PBE+D3(BJ) predicts that a Cl-on-S substitution (ClS) (6-fold site) in antimony trisulfide (Sb₂S₃) in R3̄m (1-in-21 doping, with -0.5% equibiaxial strain parallel to (0001)) has a computed widest gap near the Fermi level of 0.300 eV and a computed gap between filled and empty levels of 0.000 eV. Measurements on undoped Sb2S3 (Pnma) find a band gap of 1.78 eV (direct).
DFT-PBE predicts that HfZrS₃Se in P3m1 has a computed widest gap near the Fermi level of 0.537 eV and a computed gap between filled and empty levels of 0.537 eV.
optB86b-vdW predicts that WMo₃Te₈ (tungsten molybdenum telluride) in P6̄m2 has a computed widest gap near the Fermi level of 0.716 eV and a computed gap between filled and empty levels of 0.716 eV.
DFT-PBEsol predicts that a Cl-on-Te substitution (ClTe) in Mg₃ZnTe₄ (magnesium zinc telluride) in P4̄3m (substituted fraction x = 1/16) has a computed widest gap near the Fermi level of 1.764 eV and a computed gap between filled and empty levels of 0.000 eV.